PET-OMat-S (machine-learned potential) gives cobalt replacing aluminum in L21 AlCu$_{2}$Ti (1 out of 8) a substitutional energy of 1.1 eV.

HSE gives Ir substituting for Pt in Rh2Pt (P-3m1) (1 in 9) a substitutional energy of 0.1 eV.

r²SCAN predicts that Na substituting for Li in K2LiSb (Cmcm) (1 in 8) has a substitutional energy of 0.4 eV.

MS-B86bl gives iridium replacing indium in blue gold (AuIn$_{2}$) (1 out of 16) (remark: doubtful: it includes the strain energy of another functional's geometry) a substitutional energy of 2.3 eV.

HSE predicts that Cd substituting for Zn in ZnIn2SnAs4 (I-42m) (1 in 4) (remark: doubtful: it includes the strain energy of another functional's geometry) has a substitutional energy of 0.3 eV.

HSE predicts that gold replacing platinum (next to 3 Ge, 5 Pt and 2 Si) in monoclinic Ge$_{3}$Pt$_{6}$Si (C2/m) (1 out of 18) (remark: doubtful: it includes the strain energy of another functional's geometry) has a substitutional energy of 1.2 eV.

HSE gives titanium replacing zirconium (site 2 of 2) in triclinic CaN$_{6}$Sc$_{2}$Zr$_{3}$ (P-1) (1 out of 9) (remark: doubtful: it includes the strain energy of another functional's geometry) a substitutional energy of 0.6 eV.

HSE gives fluorine replacing chlorine (site 1 of 2) in monoclinic Cl$_{6}$IRb (C2/m) (1 out of 24) (remark: doubtful: it includes the strain energy of another functional's geometry) a substitutional energy of -1.6 eV.

GGA-PBEsol predicts that tantalum replacing molybdenum in tetragonal Mo$_{2}$Si (I4/mcm) (1 out of 16) has a substitutional energy of -0.4 eV.

PET-OMat-S+D3(BJ) (machine-learned potential) gives a tin-for-indium substitution (site 1 of 4) in ordered InTe₀.₅Se₀.₂₅S₀.₂₅ (R3m) (site fraction 1/16) a substitutional energy of 0.4 eV.

r2SCAN+SOC gives lead replacing scandium (site 3 of 4) in monoclinic Al$_{2}$GaN$_{7}$Sc$_{4}$ (Cm) (1 out of 12) (remark: doubtful: it includes the strain energy of another functional's geometry) a substitutional energy of 8.6 eV.

SevenNet-0 (machine-learned potential) predicts that germanium replacing gallium (site 1 of 4) in orthorhombic Ga$_{5}$In$_{3}$P$_{8}$ (Fmm2) (1 out of 10) has a substitutional energy of 0.7 eV.

r²SCAN predicts that K substituting for Cs in CsLiCdTe2 (I-4m2) (1 in 9) has a substitutional energy of 0.4 eV.

r²SCAN predicts that calcium replacing platinum (4-fold site) in trigonal diplatinum silicide (P31m) (1 out of 18) has a substitutional energy of 0.0 eV.

GGA-PBEsol predicts that copper replacing platinum in cubic BaPtSr (F-43m) (1 out of 8) (remark: doubtful) has a substitutional energy of 2.1 eV.

DFT-LDA gives Cd substituting for Zn in chalcopyrite ZnSiAs2 (I-42d) (1 in 8) (remark: doubtful: it includes the strain energy of another functional's geometry) a substitutional energy of 0.4 eV.